DFT results

## Sn2S3Se (space group Cm, no. 8), ultrathin sheet, 4 layers
optB86b-vdW results
remark: doubtful
ionization potential: 6.03 eV

## MgCd2ZnS4 (space group P3m1, no. 156), (11-20) surface, 4.0 Å film
PBEsol results
ionization potential: 6.34 eV

## Li2ClBr (space group P4/mmm, no. 123), (110) surface, 10.7 Å film
HSE06@PBE results
ionization potential: 7.80 eV

## GeSb2Se4 (space group R3m, no. 160), ultrathin sheet, 1 layer
rev-vdW-DF2 results
remark: doubtful
ionization potential: 5.81 eV

## Y2ScAlO6, (11-20) film, about 8 Å thick, with S for the outermost O
optB88-vdW results
ionization potential: 7.46 eV

## MgLiBi (space group F-43m, no. 216), (110) surface, 7.0 Å film
PBE results
remark: doubtful: the cells may differ in a second way, such as a distortion that only some of them made, so their differences needn't come from the stated change
ionization potential: 3.53 eV

## chalcopyrite copper gallium diselenide (space group I-42d, no. 122), (110) surface, 7.8 Å film
PBE+D3(BJ) results
ionization potential: 5.06 eV

## low cristobalite (silica), (100) surface, 5.1 Å film
PBE+D3 results
ionization potential: 8.55 eV
measured: SiO2 (amorphous): ionisation energy = 9.4 eV

## GaAlNP (space group P3m1), (11-20) surface, 5.3 Å film
PBEsol results
ionization potential: 5.44 eV

## MoSTe (space group P3m1, no. 156), ultrathin sheet, 2 layers
PBE+D3(BJ) results
remark: doubtful
ionization potential: 5.87 eV

## EuMg2Bi2 (space group P-3m1, no. 164), (0001) surface, 15.3 Å film
r²SCAN+D4 results
ionization potential: 2.99 eV

## Al2CTe (space group R3m, no. 160), (11-20) surface, 5.4 Å film
PBEsol results
ionization potential: 4.39 eV

## In2GaAs2Sb (space group Imm2, no. 44), (100) surface, 4.3 Å film
r2SCAN results
ionization potential: 5.25 eV

## cadmium hafnate (space group R3c, no. 161), (11-20) surface, 5.5 Å film
PBEsol results
ionization potential: 6.00 eV

## Si2CO2 (space group I-4m2, no. 119), ultrathin sheet, 3 layers
r²SCAN+rVV10 results
ionization potential: 7.43 eV

## wurtzite SiGe, (11-20) surface, 5.9 Å film, hydrogen-capped
PBEsol results
ionization potential: 5.07 eV